the electron-attachment-induced fragmentation of vapor-phase SiCl3I into SiCl2I⁻ and neutral Cl was studied in ωB97M-V//ωB97X-D3(BJ) (remark: not checked against measurements), where its thermochemical threshold E_th(0 K) equals 1.44 eV.